When AlSiSb in P3m1, no. 156 is calculated with PET-MAD-S 1.6 (machine-learned potential), the incompressibility is 61 GPa.

We ran SevenNet-l3i5 (machine-learned potential) on MoCoRhAl3 in Pmma, no. 51 ((2+2) SL) and found that its incompressibility is 185 GPa.

We ran PET-OMat-S (machine-learned potential) on VPt4 in I4/m, no. 87 and found that its incompressibility is 234 GPa.

We ran EAM (force field) on CoNiCu2 in Imm2, no. 44 and found that its incompressibility is 133 GPa.

When Ir3PtCoNi in Pm, no. 6 ((1+1) SL) is calculated with PET-OMat-S (machine-learned potential), the incompressibility is 263 GPa.

When ScTiAu2 in P2/m, no. 10 ((2+2) SL) is calculated with SevenNet-l3i5 (machine-learned potential), the incompressibility is 113 GPa.

We ran SevenNet-0 (machine-learned potential) on CrV2C in Cmcm, no. 63 (remark: doubtful: it relaxed to a cell whose proportions differ from the given one's by over 8%) and found that its incompressibility is 234 GPa.

When BiInAsP in R3m, no. 160 ((1+1) SL) is calculated with PET-OMAD-S (machine-learned potential), the incompressibility is 62 GPa.

We ran MACE-MPA-0 (machine-learned potential) on Ba2SrMgSe4 in P2/m, no. 10 and found that its incompressibility is 42 GPa.

We ran SevenNet-0 (machine-learned potential) on ordered CdS0.5Se0.25Te0.25 in I-4, no. 82 and found that its incompressibility is 42 GPa.

When ZrSe2 (zirconium diselenide) in R3m, no. 160 is calculated with rVV10, the incompressibility is 38 GPa.

When Au2InSn in P-6m2, no. 187 ((1+1) SL) is calculated with WC, the incompressibility is 90 GPa.